Task: estimate the DFT-r2SCAN result for MnGaSn [I4/mmm].
Answer: modulus of elasticity in shear 38 GPa and tensile modulus 96 GPa